{"formula": "Ta₂Nb₅Co₆", "sg": "#166", "xc": "MACE-MPA-0 (machine-learned potential)", "lowest Γ-point phonon frequency excluding acoustic modes (imaginary reported as negative) [cm⁻¹]": 69.39}